DFT results

## In<sub>4</sub>N<sub>3</sub>Sb (Pmm2), on the lattice of In4N3As
r2SCAN results
remark: doubtful
density of states within about 0.2 eV of the Fermi energy: 0.127 states/eV per atom

## Sr<sub>3</sub>GaPO<sub>7</sub> (P6<sub>3</sub>mc)
PBE0@PBE results
calculated bandgap: 5.37 eV

## β-PtAl, +1.5% biaxial strain in the (001) plane
PBE results
density of states within about 0.2 eV of the Fermi energy: 0.351 states/eV per atom
ΔE vs. the undeformed cell: 1.807 meV per atom
half-trace of the in-plane stress tensor (compression negative): 0.248 GPa

## WMo2VS8 (Imm2), +0.75% shear strain between [001] and [010]
GFN1-xTB (tight binding) results
remark: doubtful: it relaxed to a cell whose proportions differ from the given one's by over 8%
density of states within about 0.4 eV of the Fermi energy: 0.393 states/eV per atom
ΔE vs. the undeformed cell: 0.019 meV per atom
shearing stress: 0.037 GPa

## Ru<sub>3</sub>Te<sub>5</sub>Se (Cm)
PBE results
remark: doubtful
density of states within about 0.2 eV of the Fermi energy: 0.229 states/eV per atom

## TaWN2 (P3m1), +2% uniaxial strain along [0001], other dimensions held
WC results
density of states within about 0.2 eV of the Fermi energy: 0.809 states/eV per atom
avg. Fermi velocity v<sub>F</sub>: 2.545 10⁵ m/s

## Zr<sub>2</sub>TaNbN<sub>4</sub> (P-6m2)
PET-OMat-S (machine-learned potential) results
V/N: 11.4 Å^3/atom

## Si2N2O (Cmc21), -1% biaxial strain in the (010) plane
PBEsol results
calculated bandgap: 5.11 eV

## TaNbO5 (Pmc21), +1.5% biaxial strain in the (010) plane
PBE results
remark: doubtful
hole conductivity effective mass (directional harmonic mean): 5.610 m0

## SnGe<sub>2</sub>S<sub>3</sub> (Cm)
PET-OMAD-S (machine-learned potential) results
remark: without LO-TO splitting
highest Γ-point phonon frequency: 231 1/cm

## SnZnTe<sub>2</sub> (P4mm)
vdW-DF-cx results
density of states within about 0.2 eV of the Fermi energy: 0.430 states/eV per atom
avg. Fermi velocity v<sub>F</sub>: 5.660 10⁵ m/s

## AgCuAl<sub>2</sub> (Fm-3m)
SCAN results
density of states within about 0.2 eV of the Fermi energy: 0.373 states/eV per atom
avg. Fermi velocity v<sub>F</sub>: 9.244 10⁵ m/s